Rb3NaFe2Cl8 (C2/m) / r²SCAN+U+rVV10 / average Rb Bader charge: 0.88 e / average Na Bader charge: 0.88 e / average Fe Bader charge: 1.31 e / average Cl Bader charge: -0.77 e
ZrVPt6 (P4/mmm) / r2SCAN / average Zr Bader charge: 1.95 e / average V Bader charge: 1.41 e / average Pt Bader charge: -0.56 e
hexagonal La3ZrSb5 (No. 193) / r²SCAN+rVV10 / average La Bader charge: 1.50 e / average Zr Bader charge: 1.35 e / average Sb Bader charge: -1.17 e
orthorhombic La3Ga3Al8 (No. 71) / r2SCAN / average La Bader charge: 1.28 e / average Ga Bader charge: -0.88 e / average Al Bader charge: -0.15 e
monoclinic CoTi2Te4 (No. 12) / r2SCAN / average Co Bader charge: 0.36 e / average Ti Bader charge: 1.43 e / average Te Bader charge: -0.80 e
triclinic C5H7N11O6 (No. 2) / r²SCAN+rVV10 / average C Bader charge: 0.86 e / average H Bader charge: 0.46 e / average O Bader charge: -0.50 e / average N Bader charge: -0.41 e
Sn2OF2 (P21/m) / r²SCAN+rVV10 / average Sn Bader charge: 1.46 e / average O Bader charge: -1.32 e / average F Bader charge: -0.80 e
BaIr4Ge6 (Fmm2) / r2SCAN / average Ba Bader charge: 1.24 e / average Ir Bader charge: -0.84 e / average Ge Bader charge: 0.36 e